Calculated properties

Formula, System, Theory, Remark, Result
a-InGaO (In:Ga = 1:1), "O atom (bonded to 2 In and 1 Ga; to 1 In and 2 Ga without the defect; 2.14 Å from the defect) at an O vacancy (charge +2; the missing O was bonded to 3 In and 1 Ga; nearest metals In at 2.1 Å, Ga at 2.2 Å, In at 2.3 Å, In at 2.6 Å and Ga at 3.4 Å)", r2SCAN, "not checked against measurements; a learned potential made the glass; without the cell's charged background, about 0.2 eV higher per unit of positive charge; with the core hole its sign may differ", initial-state chemical shift of the O 1s binding energy from its mean in the defect-free film 0.26 eV; initial-state ΔBE(O 1s) vs. the same atom without the defect 0.11 eV
a-InZnO (In:Zn = 1:5), "O atom (bonded to 2 In and 2 Zn; 3.24 Å from the defect) at an O vacancy (charge +2; the missing O was bonded to 1 In and 3 Zn; nearest metals Zn at 2.4 Å, Zn at 2.5 Å, Zn at 2.7 Å, Zn at 3.1 Å and In at 3.1 Å)", r2SCAN, "not checked against measurements; a learned potential made the glass; includes a lasting rearrangement of the glass; without the cell's charged background, about 0.2 eV higher per unit of positive charge; with the core hole its sign may differ", initial-state chemical shift of the O 1s binding energy from its mean in the defect-free film 0.28 eV; initial-state ΔBE(O 1s) vs. the same atom without the defect -0.01 eV
amorphous InGaZnO_x (In/Ga/Zn molar ratio 1/4/1), "O atom (bonded to 1 In and 3 Ga; 2.92 Å from the defect) at an O vacancy holding two H (charge +2; as one H on metal and a hydroxyl; the missing O was bonded to 1 In, 1 Ga and 1 Zn; nearest metals Ga at 2.0 Å, In at 2.2 Å, Zn at 2.2 Å, Ga at 3.2 Å and Ga at 3.8 Å)", r2SCAN, "not checked against measurements; a learned potential made the glass; without the cell's charged background, about 0.2 eV higher per unit of positive charge; with the core hole its sign may differ", initial-state chemical shift of the O 1s binding energy from its mean in the defect-free film 0.23 eV; initial-state ΔBE(O 1s) vs. the same atom without the defect 0.04 eV
amorphous InGaZnO_x (In/Ga/Zn molar ratio 5/1/6), "O atom (bonded to 3 In and 1 Zn; 3.82 Å from the defect) at an O vacancy (charge 0; the missing O was bonded to 3 In; nearest metals In at 1.5 Å, In at 2.2 Å, In at 2.6 Å, In at 3.5 Å and Zn at 3.5 Å)", r2SCAN, not checked against measurements; a learned potential made the glass; includes a lasting rearrangement of the glass; with the core hole its sign may differ, initial-state chemical shift of the O 1s binding energy from its mean in the defect-free film 0.09 eV; initial-state ΔBE(O 1s) vs. the same atom without the defect 0.13 eV
amorphous InGaZnO_x (In/Ga/Zn molar ratio 2/1/2), "O atom (of a hydroxyl; neighbours Ga at 2.00 Å (which has 5 O), In at 2.13 Å (5 O), In at 2.47 Å (5 O); H at 1.000 Å; 1.0 Å from the defect) at interstitial H (charge +1; as a hydroxyl; nearest metals Zn at 2.5 Å, Ga at 2.5 Å, Zn at 2.5 Å, In at 2.7 Å and In at 2.7 Å)", r2SCAN, "not checked against measurements; a learned potential made the glass; includes a lasting rearrangement of the glass; without the cell's charged background, about 0.2 eV higher per unit of positive charge; with the core hole its sign may differ", initial-state chemical shift of the O 1s binding energy from its mean in the defect-free film 0.43 eV; initial-state ΔBE(O 1s) vs. the same atom without the defect 0.81 eV
amorphous InGaZnO_x (In/Ga/Zn molar ratio 2/1/1), "O atom (bonded to 2 Ga and 1 Zn; to 2 Ga and 2 Zn without the defect; 2.37 Å from the defect) at an O vacancy holding one H (charge +1; as H on metal; the missing O was bonded to 1 In, 2 Ga and 1 Zn; nearest metals Ga at 1.8 Å, Zn at 1.8 Å, In at 2.2 Å, Ga at 2.9 Å and In at 3.7 Å)", r2SCAN, "not checked against measurements; a learned potential made the glass; without the cell's charged background, about 0.2 eV higher per unit of positive charge; with the core hole its sign may differ", initial-state chemical shift of the O 1s binding energy from its mean in the defect-free film 0.33 eV; initial-state ΔBE(O 1s) vs. the same atom without the defect 0.01 eV
amorphous Ga-Zn oxide (Ga:Zn = 2:1), "O atom (bonded to 1 Ga and 2 Zn; 2.62 Å from the defect) at an O vacancy with one H 2.2 Å away (charge -1; as H on metal; the missing O was bonded to 2 Ga and 1 Zn; the metals nearest to the vacant site are Ga at 1.2 Å, Zn at 1.9 Å, Ga at 2.4 Å, Ga at 2.7 Å and Zn at 3.1 Å)", r2SCAN, "not checked against measurements; a learned potential made the glass; metals trap two of the electrons; without the cell's charged background, about 0.2 eV higher per unit of positive charge; with the core hole its sign may differ", initial-state chemical shift of the O 1s binding energy from its mean in the defect-free film -0.23 eV; initial-state ΔBE(O 1s) vs. the same atom without the defect 0.16 eV
amorphous In-Zn oxide (In:Zn = 1:1), "O atom (bonded to 2 In and 2 Zn; to 1 In and 2 Zn without the defect; 3.68 Å from the defect) at interstitial H (charge +1; as a hydroxyl; nearest metals Zn at 2.5 Å, In at 2.6 Å, In at 2.6 Å, In at 2.7 Å and In at 3.1 Å)", r2SCAN, "not checked against measurements; a learned potential made the glass; includes a lasting rearrangement of the glass; without the cell's charged background, about 0.2 eV higher per unit of positive charge; with the core hole its sign may differ", initial-state chemical shift of the O 1s binding energy from its mean in the defect-free film 0.03 eV; initial-state ΔBE(O 1s) vs. the same atom without the defect 0.84 eV
amorphous InGaZnO_x (In/Ga/Zn molar ratio 1/3/2), "O atom (bonded to 1 In, 1 Ga and 1 Zn; 2.35 Å from the defect) at an O vacancy holding one H (charge -1; as H on metal; the missing O was bonded to 2 Ga and 1 Zn; nearest metals Ga at 1.6 Å, Zn at 1.7 Å, Ga at 1.9 Å, Ga at 2.9 Å and Zn at 3.4 Å)", r2SCAN, "not checked against measurements; a learned potential made the glass; it may ionize in a larger cell; metals trap two of the electrons, and in HSE06 such forms are almost never as stable as charge +1; without the cell's charged background, about 0.2 eV higher per unit of positive charge; with the core hole its sign may differ", initial-state chemical shift of the O 1s binding energy from its mean in the defect-free film -0.55 eV; initial-state ΔBE(O 1s) vs. the same atom without the defect -0.09 eV
amorphous InGaZnO_x (In/Ga/Zn molar ratio 3/1/2), "O atom (bonded to 2 In and 2 Zn; 2.72 Å from the defect) at an O vacancy with one H 3.6 Å away (charge -1; as H on metal; the missing O was bonded to 3 In and 1 Ga; the metals nearest to the vacant site are Zn at 1.5 Å, Ga at 1.6 Å, In at 2.5 Å, Zn at 2.8 Å and Zn at 3.5 Å)", r2SCAN, "not checked against measurements; a learned potential made the glass; it may ionize in a larger cell; metals trap two of the electrons, and in HSE06 such forms are almost never as stable as charge +1; without the cell's charged background, about 0.2 eV higher per unit of positive charge; with the core hole its sign may differ", initial-state chemical shift of the O 1s binding energy from its mean in the defect-free film -0.54 eV; initial-state ΔBE(O 1s) vs. the same atom without the defect -0.07 eV
amorphous In-Ga-Zn oxide (In:Ga:Zn = 2:3:1), "O atom (neighbours Zn at 1.96 Å (which has 4 O), Ga at 2.03 Å (5 O), In at 2.11 Å (6 O), In at 2.33 Å (6 O)), defect-free, quenched sample 6", r2SCAN, not checked against measurements; a learned potential made the glass, initial-state chemical shift of the O 1s binding energy from its mean in the defect-free film 0.28 eV
amorphous InGaZnO_x (In/Ga/Zn molar ratio 10/1/1), "O atom (bonded to 3 In; 3.09 Å from the defect) at an O vacancy with one H 2.6 Å away (charge -1; as H on metal; the missing O was bonded to 3 In; the metals nearest to the vacant site are In at 1.9 Å, In at 2.2 Å, In at 2.3 Å, In at 2.9 Å and Zn at 3.2 Å)", r2SCAN, "not checked against measurements; a learned potential made the glass; it may ionize in a larger cell; metals trap two of the electrons, and in HSE06 such forms are almost never as stable as charge +1; without the cell's charged background, about 0.2 eV higher per unit of positive charge; with the core hole its sign may differ", initial-state chemical shift of the O 1s binding energy from its mean in the defect-free film -0.24 eV; initial-state ΔBE(O 1s) vs. the same atom without the defect -0.19 eV